Computed values

Mg16ThSi7O32 (space group I-42m) | r2SCAN0 | total magnetic moment per atom: 0.00 Bohr magnetons per atom
Tl23Cd(P2O7)6 (space group R3) | DFT-r2SCAN | ΔEf: -1.77 eV per atom
CaGe(BO3)2 (space group R-3) | DFT-HSE06 | calculated minimum direct band gap: 6.98 eV | calculated energy gap including spin-orbit interaction: 6.73 eV | volumetric mass density: 3.81 g/cm3 | signed distance to the hull of all other phases (positive above): 16 meV per atom
GaAlSe3 (space group P31c) | r2SCAN+rVV10 | volume: 23.6 Å³/atom